| Compound | Space group | System | Method | Remark | Result | measured |
|---|---|---|---|---|---|---|
| Ti3Co2Au3 | P-62m | (10-10) surface, 5.9 Å film | HSEsol | doubtful: it includes the strain energy of another functional's geometry | surface formation energy 2.75 J/m^2 | - |
| cubic cesium thorium chloride Cs2ThCl6 | #225 | rubidium atom occupying a cesium lattice site, 1 out of 8 | DFT (PBEsol) | - | substitution energy E_sub 0.27 eV | - |
| wurtzite-stannite Cu2CdSiS4 | - | - | M05 | - | calculated largest energy gap near the Fermi level 3.296 eV; calculated E_LUMO − E_HOMO 3.296 eV | band gap = 2.45 eV (orthorhombic) |
| tetragonal lanthanum nickel gallium silicide La2Ni4GaSi3 | #115 | neutral gallium-on-silicon antisite defect (4-fold site), 30-atom cell, chemical potentials of the pure elements | TM | doubtful: it includes the strain energy of another functional's geometry | energy of formation 0.45 eV | - |
| γ-TiAl | - | ruthenium atom occupying a titanium lattice site, 1 out of 16 | vdW-DF2 | doubtful: it includes the strain energy of another functional's geometry | substitution energy E_sub 0.00 eV | - |
| hexagonal lutetium iridium telluride Lu6IrTe2 | #189 | - | DFT (PBEsol) | - | E_form -0.82 eV atom⁻¹ | - |
| monoclinic lanthanum copper phosphide LaCu3P2(100) surface | #12 | 19.8 Å slab | SOGGA | - | DOS near E_F (about ±0.2 eV) 0.346 states/eV per atom | - |
| monoclinic Ge3SnSiC3 | #8 | - | PET-OMat-S+D3(BJ) (machine-learned potential) | - | average volume per atom 14.7 Å3/atom | - |
| intermetallic Zr6VGa2 | - | (10-10)-oriented film, ~13 Å thick, indexed on the ordered crystal's axes, outermost Ga replaced by Al | DFT (PBEsol) | doubtful | total magnetic moment per atom 0.02 Bohr magnetons per atom | - |
| tetragonal Sn2Si5Ge7 | #119 | antimony atom occupying a tin lattice site, 1 out of 4 | hybrid DFT (HSE06) | - | calculated largest energy gap near the Fermi level 0.658 eV; calculated E_LUMO − E_HOMO 0.000 eV | - |
| In3SeF7 | - | oxygen atom occupying a fluorine lattice site (site 1 of 3) in a sheet, 1 out of 21 | DFT (r2SCAN) | doubtful | work function 7.58 eV | - |
| tetragonal intermetallic Mg3HfPd4(110) surface | #123 | 9.2 Å slab | DFT (r2SCAN) | - | work function 4.05 eV | - |
| triclinic TlAsS2 | #2 | - | rev-vdW-DF2 | - | harmonic average of the effective mass of holes over crystal directions 0.489 m_0 | - |
| BeZnGe2As4 | I-4 | - | r2SCAN+D3(BJ)-ATM | - | calculated minimum direct band gap 1.236 eV | - |
| Y3SnC | R-3m | S substituting for C, 1 in 7 | DFT (r2SCAN) | - | substitution energy E_sub -1.55 eV | - |
| tetragonal vanadium molybdenum germanide VMo4Ge3 | #140 | - | vdW-DF3-opt1 | - | DOS near E_F (about ±0.4 eV) 0.641 states/eV per atom | - |
| trigonal Ga2Al2AsSb3 | #156 | - | DFT (r2SCAN) | - | lattice constant a 4.261 angstrom; c lattice constant 14.07 angstrom | - |
| ScTi2Sb | Cmcm | (010) surface, 9.8 Å film | DFT (PBEsol) | - | surface formation energy 1.11 J/m^2 | - |
| TiRu3RhAl3 | P4mm | (110) surface, 4.2 Å film | DFT (PBEsol) | - | DOS near E_F (about ±0.2 eV) 1.270 states/eV per atom | - |
| tetragonal scandium iron aluminum germanide Sc2FeAl4Ge2 | #139 | - | DFT (PBEsol) | - | min. optical phonon freq. at Γ (imag. as negative) 93.66 cm⁻¹ | - |
| hexagonal intermetallic La3Pt2NiIn3(10-10) surface | #189 | 13.1 Å slab | DFT (r2SCAN) | - | work function 2.75 eV | - |
| orthorhombic CdHg4SeTe4(010) surface | #44 | 9.1 Å slab | DFT (PBEsol) | - | calculated minimum direct band gap 0.637 eV | - |
| monoclinic Sb2SeTe2 | #11 | 2D sheet, 3-layer stack | TASK | - | electron affinity (EA) 3.98 eV | - |
| La8Ni6CO15 | C2/m | - | OFR2 | - | DOS near E_F (about ±0.4 eV) 0.185 states/eV per atom; DOS spin polarization near E_F -6.61 %; largest single-site spin moment (m_max) 0.703 μ_B | - |